Formula	Space group	Theory	Result
SnHgAgBa₄Sb	P4/mmm, no. 123	r²SCAN+rVV10	density 6.34 g/cm³; cohesive energy 3.19 eV/atom; states at Fermi level 0.023 per eV per atom
Ga₂TcGe	Cmce, no. 64	r²SCAN+rVV10	density 7.11 g/cm³; cohesive energy 4.21 eV/atom; states at Fermi level 0.198 per eV per atom
B2 CoSc	-	r²SCAN	density 5.59 g/cm³; energy above competing phases -79 meV/atom; cohesive energy 4.66 eV/atom; states at Fermi level 0.29 per eV per atom
OsCa₃N₃	Cmcm, no. 63	r²SCAN	density 5.35 g/cm³; energy above competing phases -72 meV/atom; cohesive energy 4.98 eV/atom; states at Fermi level 0.24 per eV per atom
ordered LiIn₁.₅Al₀.₅GeSb	C2, no. 5	r²SCAN	density 5.04 g/cm³; energy above competing phases 31 meV/atom; cohesive energy 2.95 eV/atom
Sn₅AlK	C2, no. 5	r²SCAN+rVV10	density 4.83 g/cm³; energy above competing phases 56 meV/atom; cohesive energy 3.25 eV/atom
LiScF4	I41/a	r²SCAN	density 3.42 g/cm³; energy above competing phases -9 meV/atom; cohesive energy 5.42 eV/atom
Ti₂InLiO₆	Pmc2₁, no. 26	r²SCAN	density 4.97 g/cm³; energy above competing phases 29 meV/atom; cohesive energy 5.83 eV/atom
LuBe2(BO3)2(OH)	C2	r²SCAN+rVV10	density 4.31 g/cm³; cohesive energy 6.46 eV/atom
V₄CP₃	P6₃/mmc, no. 194	r²SCAN	density 5.30 g/cm³; energy above competing phases 2 meV/atom; cohesive energy 5.41 eV/atom; states at Fermi level 0.40 per eV per atom
YGeAsO₆	P312, no. 149	r²SCAN	density 5.45 g/cm³; energy above competing phases 43 meV/atom; cohesive energy 5.41 eV/atom
BiLaSb	I4/mmm, no. 139	r²SCAN+rVV10	density 8.10 g/cm³; energy above competing phases 149 meV/atom; cohesive energy 4.05 eV/atom; states at Fermi level 0.52 per eV per atom
ZnLi₂SeS	P3m1, no. 156	r²SCAN	density 3.54 g/cm³; energy above competing phases 28 meV/atom; cohesive energy 3.24 eV/atom
PtPd₂Ta	I4/mmm, no. 139	r²SCAN	density 15.94 g/cm³; energy above competing phases 26 meV/atom; cohesive energy 6.05 eV/atom; states at Fermi level 0.37 per eV per atom
Sr2TeF2	I4/mmm	r²SCAN	density 4.96 g/cm³; energy above competing phases 16 meV/atom; cohesive energy 4.87 eV/atom
Ti₄GeB₄N	R3̄m, no. 166	PBEsol	density 5.30 g/cm³; energy above competing phases 34 meV/atom; states at Fermi level 0.20 per eV per atom
HfZr2TiPt4	Pm	r²SCAN	density 13.48 g/cm³; energy above competing phases 26 meV/atom; cohesive energy 6.78 eV/atom; states at Fermi level 0.62 per eV per atom
AlBiBa₂S₅	Pnma, no. 62	r²SCAN	density 4.50 g/cm³; energy above competing phases -25 meV/atom; cohesive energy 4.41 eV/atom
NiCo₄Ta₄Li₄Ge₅	I4̄, no. 82	r²SCAN	density 9.64 g/cm³; energy above competing phases 51 meV/atom; cohesive energy 4.88 eV/atom
Sc2Sb3Te	P4mm	r²SCAN	density 6.39 g/cm³; energy above competing phases 154 meV/atom; cohesive energy 3.74 eV/atom; states at Fermi level 0.49 per eV per atom
PdNb₅Li₂	Cmmm, no. 65	r²SCAN	density 7.11 g/cm³; energy above competing phases 122 meV/atom; states at Fermi level 0.80 per eV per atom
GaPt₂	Fm3̄m, no. 225	r²SCAN	density 15.45 g/cm³; energy above competing phases 19 meV/atom; states at Fermi level 0.34 per eV per atom
Ta3SiC	Cmcm	r²SCAN	density 13.67 g/cm³; energy above competing phases 12 meV/atom; cohesive energy 7.91 eV/atom; states at Fermi level 0.40 per eV per atom
Cs2Hg15Cd2	R-3m	r²SCAN	density 10.29 g/cm³; energy above competing phases 39 meV/atom; cohesive energy 0.66 eV/atom; states at Fermi level 0.39 per eV per atom